Calculated properties

Mn3Pd20P6 [Fm-3m, No. 225]
functional: r2SCAN+SOC
μ₀M_spin: 0.12 T

Y5Ru4Cu [P4/mmm, No. 123]
functional: DFT-r2SCAN
formation enthalpy: -0.31 eV atom⁻¹

Ti4Mo2Zn3C3 [C2/c, No. 15]
functional: DFT-r2SCAN
2p-projected electron count per C site in the occupied bands: 3.3
mean energy of the filled carbon 2p states measured from the Fermi level: -4.26 eV

NaFeV2O7 [C2, No. 5]
functional: r2SCAN+U
magnetization M: 0.00 μB per atom